crystal, case, theory, length of the shortest adsorbate-to-surface In-O bond [Å], largest-magnitude change in In-C bond length on adsorption (signed) [Å]
"InMe3 adsorbed on hydroxylated monoclinic ZrO2(001), with 7.5 bridging OH per nm²", "adsorbed without dissociation, 0.93/nm²", r2SCAN+rVV10, 2.29, 0.042